DFT results

We ran DFT (r2SCAN) on an O atom (bonded to 1 In and 2 Zn at 1.92 to 2.02 Å) in a-InGaZnO (In:Ga:Zn = 1:3:6) (quenched structure 7, no defects) (remark: such values missed their lab check; a learned potential made the glass) and found that its C_Q (e²qQ/h) of ¹⁷O is 5.52 MHz and its ηQ is 0.36. We ran DFT (r2SCAN) on an O atom (bonded to 1 In and 3 Ga at 1.94 to 2.23 Å) in amorphous In-Ga oxide (In:Ga = 1:2) (defect-free, quenched sample 3) (remark: such values missed their lab check; a learned potential made the glass) and found that its C_Q (e²qQ/h) of ¹⁷O is 1.45 MHz and its ηQ is 0.77. We ran HSE06 on r²SCAN geometries on an O atom (bonded to 1 Ga and 3 Zn; to 1 Ga and 2 Zn without the defect; 2.94 Å from the defect) at an O vacancy (charge 0; the missing O was bonded to 1 Ga and 3 Zn; nearest metals Ga at 1.4 Å, Zn at 1.7 Å, Zn at 2.0 Å, Zn at 2.3 Å and Zn at 3.4 Å) in amorphous Ga-Zn oxide (Ga:Zn = 1:5) (remark: such values missed their lab check; a learned potential made the glass) and found that its C_Q (e²qQ/h) of ¹⁷O is 3.82 MHz. When an O atom (bonded to 1 In and 2 Ga; 3.49 Å from the defect) at an O vacancy holding one H (charge -1; as H on metal; the missing O was bonded to 2 Ga and 1 Zn; nearest metals Zn at 1.6 Å, Ga at 1.7 Å, Ga at 1.9 Å, Ga at 3.2 Å and Ga at 3.2 Å) in a-InGaZnO (In:Ga:Zn = 1:4:1) is calculated with LAK on r²SCAN geometries (remark: such values missed their lab check; a learned potential made the glass; metals trap two of the electrons, and in HSE06 such forms are almost never as stable as charge +1), the C_Q (e²qQ/h) of ¹⁷O is 4.04 MHz. When an O atom (bonded to 4 In; 3.21 Å from the defect) at interstitial H (charge +1; as a hydroxyl; nearest metals Zn at 2.5 Å, In at 2.6 Å, In at 2.7 Å, In at 3.1 Å and Zn at 3.1 Å) in non-crystalline In-Zn oxide of metal composition In:Zn = 2:1 is calculated with DFT (r2SCAN) (remark: such values missed their lab check; a learned potential made the glass; includes a lasting rearrangement of the glass), the C_Q (e²qQ/h) of ¹⁷O is 2.17 MHz and the ηQ is 0.37. When an O atom (bonded to 3 In; to 4 In without the defect; 1.47 Å from the defect) at an O vacancy (charge +2; the missing O was bonded to 4 In; nearest metals In at 2.2 Å, In at 2.5 Å, In at 2.6 Å, In at 2.7 Å and In at 3.1 Å) in amorphous In-Ga-Zn oxide (In:Ga:Zn = 3:1:1) is calculated with DFT (r2SCAN) (remark: such values missed their lab check; a learned potential made the glass), the C_Q (e²qQ/h) of ¹⁷O is -2.45 MHz and the ηQ is 0.61. When an O atom (bonded to 2 Ga and 1 Zn at 1.85 to 1.91 Å) in non-crystalline Ga-Zn oxide of metal composition Ga:Zn = 2:1 (quenched structure 6, no defects) is calculated with HSE06 on r²SCAN geometries (remark: such values missed their lab check; a learned potential made the glass), the C_Q (e²qQ/h) of ¹⁷O is 5.60 MHz. When an O atom (bonded to 2 Ga and 1 Zn; to 3 Ga without the defect; 3.90 Å from the defect) at an O vacancy with one H 2.4 Å away (charge -1; as H on metal; the missing O was bonded to 3 Ga; the metals nearest to the vacant site are Ga at 1.4 Å, Zn at 2.0 Å, Ga at 2.3 Å, Zn at 3.0 Å and Ga at 3.2 Å) in a-InGaZnO (In:Ga:Zn = 1:2:1) is calculated with HSE06 on r²SCAN geometries (remark: such values missed their lab check; a learned potential made the glass; metals trap two of the electrons, and in HSE06 such forms are almost never as stable as charge +1), the C_Q (e²qQ/h) of ¹⁷O is 4.58 MHz.